Relaxed structures from a DFT study of Ge on Ga's site at the As core of the 90° Shockley partial in GaAs (F-43m)

They can include metastable forms and reference structures, such as a clean host or a free molecule. Learned potentials proposed many of the starting structures, and made any amorphous part.

The defect in the dipole's cell (As288Ga287Ge, charge -1), relaxed in r2SCAN:
576
Lattice="19.6274 -19.6999 0.0151 21.968 19.6999 -0.0305 0 0 16.0337" pbc="T T T"
As 20.322 -6.987 0.003
As 27.2 -6.989 -0.001
Ga 22.64 -6.157 0.002
Ga 29.503 -6.207 0.013
Ga 8.602 -6.12 0.007
As 29.567 -3.763 0.029
As 36.233 -3.789 -0.005
As 8.512 -3.662 0.008
As 22.758 -3.7 0.005
Ga 3.819 -2.866 0.002
Ga 18.195 -2.878 0
Ga 25.074 -2.864 0.005
As 18.53 -0.433 0
As 25.347 -0.411 -0.001
Ga 1.119 0.412 0.004
Ga 7.914 0.399 0.049
Ga 27.661 0.439 -0.004
As 21.13 2.865 -0.002
As 28.078 2.868 0.012
Ga 16.639 3.745 -0.002
Ga 23.456 3.706 0.004
As 30.566 6.101 0.017
As 16.71 6.179 0
As 23.575 6.161 -0.004
Ga 32.918 6.913 -0.014
Ga 19.003 6.984 -0.007
Ga 25.902 6.984 0.003
As 19.027 9.429 -0.008
As 25.944 9.443 -0.009
Ga 14.435 10.198 0.018
Ga 21.322 10.261 -0.015
Ga 28.272 10.263 -0.001
As 21.288 12.713 -0.024
As 28.251 12.726 -0.018
Ga 16.686 13.474 -0.015
Ga 23.588 13.541 -0.026
Ga 31.841 -2.936 0.118
As 3.46 -0.416 0.067
Ga 30.477 3.619 0.079
As 14.413 12.629 0.056
As 32.279 -0.529 0.258
Ga 13.891 0.615 0.268
Ga 11.645 0.608 1.301
As 12.248 -3.575 1.846
Ga 12.183 -6.06 1.934
As 34.648 -0.547 1.948
Ga 39.256 0.404 1.927
As 10.965 2.93 1.891
Ga 8.703 7.02 1.94
As 16.956 -16.838 1.984
Ga 19.262 -16 1.996
As 19.157 -13.545 2
As 26.045 -13.501 1.982
Ga 14.456 -12.766 2.006
Ga 21.465 -12.722 2.001
As 14.462 -10.279 1.999
As 21.435 -10.266 2.002
As 28.311 -10.248 1.984
Ga 30.622 -9.492 1.995
Ga 9.818 -9.404 2.015
Ga 16.796 -9.446 2.007
Ga 23.738 -9.435 2.004
As 30.619 -7.065 2.001
As 16.841 -6.976 2.014
As 23.769 -6.983 2.005
As 9.834 -6.908 2.004
Ga 19.178 -6.161 2.011
Ga 26.075 -6.171 2.002
As 5.035 -3.669 2.014
As 19.306 -3.701 2.02
As 26.164 -3.718 2.005
Ga 21.642 -2.865 2.013
Ga 28.465 -2.916 2.012
Ga 35.145 -2.915 2.008
Ga 14.691 -2.817 1.977
As 28.723 -0.462 1.969
As 21.92 -0.413 2.021
Ga 17.503 0.403 2.035
Ga 24.247 0.436 2.008
As 4.237 2.873 1.989
As 17.712 2.86 2.003
As 24.597 2.879 2.013
Ga 34.131 3.531 1.992
Ga 20.013 3.69 2.008
Ga 26.959 3.698 2.034
Ga 6.49 3.757 1.953
Ga 13.207 3.82 1.965
As 34.09 6.044 1.984
As 20.126 6.145 1.999
As 13.267 6.239 1.996
As 27.067 6.159 2.011
Ga 29.422 6.945 2.034
Ga 15.574 6.978 2.004
Ga 22.432 6.984 2.002
As 15.586 9.411 2.015
As 22.474 9.442 1.992
As 29.459 9.432 2.003
Ga 17.874 10.236 1.995
Ga 24.786 10.274 1.994
As 17.841 12.679 1.989
As 24.767 12.734 1.983
Ga 20.122 13.523 1.979
Ga 27.085 13.571 1.989
As 20.017 15.973 1.962
Ga 22.293 16.814 1.96
As 21.959 19.268 1.951
Ga 32.894 -6.233 2.07
As 32.883 -3.798 2.139
Ga 7.355 -2.792 2.054
As 15.212 -0.405 2.06
Ga 4.657 0.425 2.053
As 31.68 2.74 2.072
As 7.04 -0.338 2.194
Ga 31.05 0.321 2.207
As 11.757 -0.364 3.631
Ga 35.874 0.389 3.833
Ga 11.197 -2.755 3.906
As 38.212 -0.435 3.95
Ga 9.855 3.807 3.919
As 9.845 6.239 3.937
As 20.429 -16.827 4.001
Ga 22.722 -15.997 4.009
As 15.679 -13.547 4.002
As 22.614 -13.546 4.006
Ga 17.998 -12.722 4.005
Ga 24.906 -12.72 4.001
As 10.982 -10.272 4.014
As 17.974 -10.263 4.006
As 24.867 -10.273 4.004
Ga 27.163 -9.47 3.994
Ga 13.305 -9.398 3.995
Ga 20.292 -9.443 4.007
As 20.333 -6.986 4.009
As 27.166 -7.037 4.004
As 13.328 -6.907 3.976
Ga 29.475 -6.315 4.002
Ga 22.647 -6.154 4.009
Ga 15.685 -6.117 4.017
Ga 8.68 -6.007 4.015
As 29.481 -3.903 3.991
As 36.263 -3.776 3.997
As 15.783 -3.65 4.03
As 22.768 -3.699 4.012
As 8.708 -3.497 4.021
Ga 3.794 -2.875 4.003
Ga 18.166 -2.857 4.025
Ga 25.083 -2.871 4.01
As 3.449 -0.42 4
As 25.348 -0.419 4.007
Ga 1.125 0.418 3.972
Ga 14.054 0.393 4.046
Ga 27.657 0.399 3.953
As 28.137 2.83 4.027
As 35.432 2.829 3.976
As 14.278 2.868 3.954
As 21.139 2.867 4.016
As 7.571 3.001 3.983
Ga 16.575 3.675 4
Ga 23.465 3.709 4.017
Ga 37.745 3.693 3.961
As 16.68 6.128 4.004
As 30.594 6.078 4.048
As 23.587 6.169 4.006
Ga 32.937 6.931 3.991
Ga 12.136 7.025 3.998
Ga 18.978 6.954 3.999
Ga 25.915 7.001 4.009
As 19.015 9.404 3.993
As 12.131 9.452 4.003
As 25.967 9.468 3.997
Ga 14.439 10.214 4.014
Ga 21.31 10.249 3.993
Ga 28.301 10.304 3.998
As 14.425 12.645 4.031
As 21.281 12.703 3.982
As 28.311 12.788 3.987
Ga 16.701 13.484 3.997
Ga 23.578 13.535 3.982
As 23.468 15.988 3.968
Ga 18.879 16.81 3.97
As 18.509 -0.413 4.092
Ga 20.851 0.417 4.059
Ga 30.573 3.579 4.085
Ga 31.707 -3.031 4.158
Ga 8.075 0.613 4.279
As 31.209 -0.628 4.617
Ga 10.312 0.602 5.322
As 28.94 -0.598 5.779
As 34.879 -0.47 5.863
Ga 39.337 0.425 5.942
As 10.936 2.928 5.901
As 16.966 -16.827 6.004
Ga 19.272 -15.996 6.011
As 19.164 -13.54 6.013
As 26.042 -13.499 6.02
Ga 14.509 -12.71 6.006
Ga 21.471 -12.721 6.014
As 21.438 -10.264 6.014
As 28.312 -10.251 5.999
As 14.488 -10.24 5.997
Ga 30.614 -9.467 6.025
Ga 9.82 -9.398 6.017
Ga 16.82 -9.428 6.009
Ga 23.74 -9.436 6.008
As 16.862 -6.968 6.007
As 23.771 -6.985 6.014
As 30.615 -7.037 6.03
As 9.833 -6.906 6.019
Ga 19.198 -6.154 6.015
Ga 26.077 -6.186 6.011
Ga 12.18 -6.058 6
As 5.008 -3.695 6.002
As 19.331 -3.699 6.015
As 26.161 -3.738 6.016
As 12.234 -3.57 6
Ga 28.467 -2.996 5.98
Ga 21.67 -2.864 6.023
Ga 35.113 -2.936 5.975
Ga 7.315 -2.812 6.003
As 22.005 -0.418 6.041
Ga 4.473 0.416 6.042
Ga 24.336 0.435 6.039
As 4.227 2.879 6.004
As 17.684 2.858 6.013
As 24.619 2.884 6.019
Ga 13.226 3.718 5.967
Ga 19.998 3.684 6.01
Ga 26.978 3.696 6.004
Ga 34.251 3.675 6.004
Ga 6.493 3.759 6.012
As 20.117 6.142 6.005
As 34.157 6.142 5.994
As 13.252 6.168 5.988
As 27.075 6.161 6.011
Ga 8.707 7.01 5.959
Ga 15.552 6.958 6.003
Ga 22.424 6.98 6.003
Ga 29.423 6.966 6.022
As 15.577 9.398 6.01
As 22.469 9.436 5.997
As 29.458 9.447 6.005
Ga 17.874 10.212 5.996
Ga 24.78 10.267 5.996
As 17.856 12.653 5.983
As 24.756 12.723 5.986
Ga 20.131 13.521 5.987
Ga 27.071 13.552 5.983
As 20.038 15.974 5.972
Ga 22.313 16.822 5.979
As 22.039 19.284 5.974
Ga 32.917 -6.28 6.055
As 32.894 -3.85 6.102
Ga 14.645 -2.787 6.056
As 6.756 -0.401 6.082
Ga 17.316 0.414 6.083
As 31.92 2.805 6.098
As 14.925 -0.336 6.2
Ga 32.628 0.417 6.305
As 10.2 -0.389 7.631
Ga 35.972 0.376 7.846
Ga 10.821 -2.777 7.906
As 38.269 -0.443 7.949
Ga 9.867 3.776 7.922
As 20.43 -16.825 8.023
Ga 22.72 -15.993 8.023
As 15.68 -13.538 8.016
As 22.624 -13.535 8.02
Ga 18.001 -12.714 8.02
Ga 24.906 -12.672 8.013
As 10.985 -10.256 8.025
As 17.975 -10.252 8.019
As 24.884 -10.227 8.015
Ga 13.319 -9.421 8.006
Ga 20.296 -9.433 8.02
Ga 27.189 -9.423 8.003
As 20.34 -6.973 8.023
As 27.217 -6.975 8.017
As 13.361 -6.947 7.984
Ga 29.523 -6.181 8.033
Ga 8.602 -6.118 8.024
Ga 15.711 -6.143 8.014
Ga 22.661 -6.146 8.023
As 36.267 -3.814 7.953
As 8.51 -3.66 8.025
As 15.84 -3.687 8.011
As 22.798 -3.686 8.028
As 29.587 -3.722 8.03
Ga 3.825 -2.865 8.023
Ga 18.201 -2.872 8.022
Ga 25.127 -2.852 8.025
As 18.54 -0.427 8.023
As 25.573 -0.414 7.979
Ga 1.145 0.42 8.043
Ga 20.864 0.418 8.016
Ga 28.001 0.416 7.966
As 35.448 2.813 8.001
As 7.624 2.882 7.993
As 21.132 2.869 8.014
As 28.196 2.865 7.986
As 14.351 2.999 8.004
Ga 30.602 3.619 8.049
Ga 16.632 3.749 8.014
Ga 23.459 3.709 8.009
Ga 37.756 3.701 7.992
As 30.605 6.107 8.019
As 9.837 6.211 7.959
As 16.705 6.183 8.012
As 23.575 6.165 8.009
Ga 12.133 6.992 7.99
Ga 19 6.985 8.008
Ga 25.902 6.987 8.005
Ga 32.945 6.952 7.998
As 12.131 9.425 8.003
As 19.028 9.427 8.004
As 25.945 9.446 8.002
Ga 14.438 10.192 8.017
Ga 21.322 10.262 8.001
Ga 28.272 10.268 8.005
As 14.426 12.622 8.037
As 21.292 12.713 7.994
As 28.25 12.731 7.995
Ga 16.708 13.448 7.978
Ga 23.592 13.544 7.994
As 23.491 15.997 7.986
Ga 18.879 16.791 7.971
As 3.477 -0.413 8.094
Ga 7.909 0.4 8.067
Ga 31.913 -3.027 8.168
Ga 13.882 0.616 8.285
As 32.515 -0.635 8.582
Ga 11.639 0.608 9.319
As 34.77 -0.658 9.697
As 12.246 -3.573 9.864
As 10.963 2.93 9.908
As 16.971 -16.83 10.023
Ga 19.277 -15.991 10.029
As 19.165 -13.537 10.024
As 26.046 -13.498 10.002
Ga 14.471 -12.751 10.021
Ga 21.473 -12.713 10.023
As 14.47 -10.267 10.018
As 21.447 -10.256 10.022
As 28.309 -10.243 10.006
Ga 30.613 -9.482 10.022
Ga 9.82 -9.397 10.034
Ga 16.804 -9.437 10.025
Ga 23.751 -9.421 10.023
As 16.85 -6.968 10.032
As 23.794 -6.967 10.026
As 30.612 -7.05 10.034
As 9.834 -6.903 10.024
Ga 19.188 -6.154 10.028
Ga 12.184 -6.057 9.954
Ga 26.103 -6.147 10.024
As 5.036 -3.67 10.035
As 19.324 -3.693 10.036
As 26.225 -3.688 10.032
Ga 35.15 -3.074 9.969
Ga 21.666 -2.857 10.025
Ga 14.689 -2.815 9.993
As 21.996 -0.409 10.013
Ga 17.497 0.408 10.047
Ga 24.363 0.427 9.975
Ga 39.29 0.419 9.979
As 4.238 2.874 10.011
As 17.709 2.865 10.017
As 24.621 2.879 10
Ga 34.159 3.571 10.004
Ga 20.011 3.697 10.019
Ga 26.98 3.691 9.991
Ga 6.491 3.76 9.973
Ga 13.205 3.819 9.982
As 34.105 6.071 9.997
As 13.266 6.238 10.012
As 20.123 6.151 10.015
As 27.076 6.156 9.999
Ga 8.703 7.023 9.961
Ga 15.573 6.978 10.018
Ga 22.43 6.987 10.013
Ga 29.424 6.962 10.017
As 15.585 9.41 10.024
As 22.473 9.443 10.009
As 29.459 9.444 10.007
Ga 17.877 10.226 10.008
Ga 24.786 10.274 10.007
As 17.847 12.667 9.996
As 24.767 12.733 10.002
Ga 20.127 13.516 9.997
Ga 27.085 13.57 10.006
As 20.023 15.968 9.982
Ga 22.298 16.814 9.985
As 21.979 19.271 9.993
Ga 32.921 -6.34 10.082
Ga 28.542 -2.882 10.051
Ga 7.355 -2.793 10.074
As 15.207 -0.403 10.074
As 28.953 -0.435 10.073
Ga 4.662 0.427 10.083
As 31.714 2.825 10.118
As 32.912 -3.928 10.164
As 7.044 -0.338 10.216
Ga 31.288 0.417 10.385
As 11.756 -0.365 11.647
Ga 11.197 -2.755 11.925
As 38.103 -0.45 11.921
Ga 35.704 0.328 11.879
Ga 9.855 3.805 11.937
As 20.438 -16.826 12.029
Ga 22.73 -15.99 12.032
As 15.655 -13.573 12.023
As 22.622 -13.536 12.026
Ga 17.982 -12.735 12.027
Ga 24.914 -12.704 12.021
As 10.98 -10.279 12.033
As 17.967 -10.273 12.024
As 24.884 -10.251 12.024
Ga 13.301 -9.404 12.015
Ga 20.289 -9.446 12.025
Ga 27.182 -9.435 12.016
As 20.338 -6.986 12.026
As 27.205 -6.988 12.029
As 13.327 -6.911 11.994
Ga 29.513 -6.219 12.044
Ga 15.683 -6.12 12.033
Ga 22.654 -6.148 12.026
Ga 8.68 -6.007 12.035
As 36.263 -3.811 12.004
As 15.783 -3.651 12.044
As 22.788 -3.692 12.026
As 8.708 -3.498 12.04
Ga 3.793 -2.877 12.026
Ga 18.166 -2.856 12.033
Ga 25.109 -2.858 12.027
As 3.448 -0.422 12.029
As 25.406 -0.406 12.016
Ga 1.126 0.417 12.012
Ga 20.866 0.416 12.037
Ga 27.723 0.457 11.978
As 35.382 2.78 11.991
As 14.28 2.868 11.97
As 21.145 2.868 12.018
As 28.094 2.886 12.026
As 7.572 2.999 12.001
Ga 16.575 3.679 12.015
Ga 23.473 3.705 12.011
Ga 37.72 3.664 11.992
As 16.679 6.133 12.022
As 30.567 6.133 12.047
As 9.844 6.236 11.954
As 23.589 6.166 12.011
Ga 32.927 6.922 12.01
Ga 12.135 7.02 12.014
Ga 18.978 6.958 12.018
Ga 25.918 6.993 12.008
As 12.131 9.445 12.019
As 19.012 9.409 12.015
As 25.968 9.461 12.006
Ga 14.446 10.183 12.039
Ga 21.309 10.247 12.012
Ga 28.3 10.302 12.011
As 21.277 12.701 12.005
As 28.311 12.786 12.003
Ga 16.706 13.452 12.007
Ga 23.576 13.531 12.002
As 23.466 15.985 11.993
Ga 18.867 16.8 11.98
As 29.572 -3.769 12.06
As 18.518 -0.412 12.089
Ga 14.053 0.393 12.061
Ga 30.48 3.666 12.077
As 14.435 12.604 12.066
Ga 31.867 -3.032 12.191
Ga 8.079 0.612 12.3
As 32.323 -0.617 12.447
Ga 10.315 0.602 13.341
As 34.687 -0.596 13.873
As 10.939 2.927 13.918
As 16.946 -16.843 14.022
Ga 19.259 -16.005 14.028
As 19.154 -13.549 14.031
As 26.042 -13.5 14.037
Ga 14.445 -12.783 14.025
Ga 21.464 -12.722 14.031
As 14.456 -10.293 14.013
As 21.437 -10.264 14.031
As 28.308 -10.255 14.016
Ga 16.793 -9.459 14.025
Ga 30.608 -9.478 14.036
Ga 9.818 -9.405 14.036
Ga 23.742 -9.427 14.024
As 30.609 -7.051 14.05
As 16.847 -6.991 14.021
As 23.778 -6.973 14.031
As 9.833 -6.911 14.036
Ga 19.183 -6.168 14.026
Ga 26.087 -6.155 14.032
Ga 12.179 -6.062 14.017
As 5.009 -3.7 14.02
As 19.318 -3.71 14.023
As 26.188 -3.698 14.04
As 12.235 -3.573 14.016
Ga 35.115 -3.009 14
Ga 21.656 -2.871 14.026
Ga 7.315 -2.814 14.022
As 21.973 -0.422 14.03
As 28.73 -0.436 14.019
Ga 24.287 0.44 14.016
Ga 39.231 0.4 13.951
As 4.233 2.877 14.023
As 17.69 2.858 14.025
As 24.594 2.886 14.028
Ga 34.112 3.493 14.023
Ga 13.229 3.715 13.984
Ga 20.006 3.681 14.02
Ga 26.94 3.717 14.035
Ga 6.496 3.759 14.029
As 34.074 6.017 14.009
As 20.12 6.14 14.021
As 13.255 6.164 14.003
As 27.06 6.174 14.027
Ga 8.706 7.006 13.975
Ga 15.555 6.955 14.028
Ga 22.43 6.973 14.018
Ga 29.405 6.979 14.047
As 15.578 9.394 14.045
As 22.47 9.431 14.014
As 29.451 9.454 14.025
Ga 17.87 10.22 14.021
Ga 24.783 10.258 14.011
As 17.841 12.664 14.019
As 24.757 12.715 14.003
Ga 20.12 13.522 14.006
Ga 27.072 13.546 14.002
As 20.017 15.976 13.992
Ga 22.294 16.822 13.995
As 21.97 19.28 13.981
Ga 32.915 -6.329 14.091
Ga 28.503 -2.914 14.06
Ga 14.645 -2.788 14.07
As 6.759 -0.403 14.102
Ga 4.479 0.413 14.062
Ga 17.323 0.413 14.088
As 31.614 2.74 14.091
As 32.897 -3.921 14.172
As 14.93 -0.337 14.212
Ge 31.074 0.279 14.307
As 10.206 -0.389 15.648
Ga 10.823 -2.778 15.922
As 38.133 -0.457 15.946
Ga 9.87 3.774 15.938
As 20.427 -16.83 16.031
Ga 22.717 -15.998 16.035
As 15.649 -13.571 16.031
As 22.619 -13.541 16.034
Ga 17.975 -12.734 16.033
Ga 24.901 -12.678 16.028
As 10.974 -10.285 16.04
As 17.958 -10.271 16.034
As 24.876 -10.235 16.03
Ga 13.305 -9.44 16.02
Ga 20.281 -9.446 16.033
Ga 27.179 -9.433 16.019
As 13.355 -6.962 15.998
Ga 15.703 -6.154 16.028
As 15.835 -3.695 16.025
Ga 35.75 0.296 16.015
Ga 20.85 0.416 16.024
As 35.379 2.757 16.013
As 7.628 2.88 16.009
As 14.356 2.998 16.021
Ga 37.7 3.664 15.995
As 9.838 6.209 15.974
Ga 12.136 6.986 16.004
As 12.133 9.416 16.013
As 23.486 15.995 15.996
Ga 18.85 16.795 15.992
